DFT results

Formula  Space group  Theory  Computed min. direct gap [eV]
tetragonal ZnY2GeN4  I-42m  HSE06  2.899
triclinic C10H12As2O4  P-1  DSH  6.505